Computed values

formula  case  functional  remark  rise of the HfF4 (at 14.78 fs) [Å]  rise of the HfF4 (at 29.65 fs) [Å]  rise of the HfF4 (at 47.9 fs) [Å]  rise of the HfF4 (at 64.85 fs) [Å]  rise of the HfF4 (at 85.54 fs) [Å]  rise of the HfF4 (at 108.88 fs) [Å]
rearranged form of bare monoclinic HfO2(001), then modified (O replaced by 2 F: 11.4 per nm²)  recoil ejection of HfF4 from the surface, kick along the outward normal to the group HfF4 as a whole with ligands that it shared with its neighbours, which has 2 Hf-O, 1 Hf-F and 4 F-Hf bonds to the surface and whose Hf lies 1.22 Å below the highest atom, 1.06 nm² cell at 0 K, one trajectory after a recoil of 19.1 eV  r²SCAN molecular dynamics  may be off, as the trajectory didn't conserve energy well  0.55  1.04  1.57  2.01  2.51  3.02